Compound; Functional; Remark; Glass-limit thermal conductivity at 300 K from Cahill's formula [W m-1 K-1]; Cahill–Pohl κ_min(T → ∞) [W m-1 K-1]; Longitudinal speed of sound [km/s]; Transverse acoustic velocity [km/s]
amorphous Hf61Ba39 oxide; r²SCAN+rVV10; a learned potential made the glass; 0.65; 0.69; 3.91; 2.00
amorphous In67Ga14Zn11Al8 oxide; r²SCAN+rVV10; a learned potential made the glass; 0.93; 1.0; 5.08; 2.59